Zn2AuSbO6 (Cc); r²SCAN+rVV10; net spin moment 0.00 μ_B/atom
ordered Cd0.2Zn0.8O (I4/mmm); r2SCAN meta-GGA; net spin moment 0.00 μ_B/atom
SrCaMoTe4 (P-1); r2SCAN meta-GGA; net spin moment 0.00 μ_B/atom
Be3In2O4 (I-4m2); r2SCAN meta-GGA; net spin moment 0.00 μ_B/atom